We ran DFT (LDA) on the tetragonal BeZnO2(110) surface (space group I-42d) (4.5 Å thin film) and found that its calculated E_gap is 2.77 eV.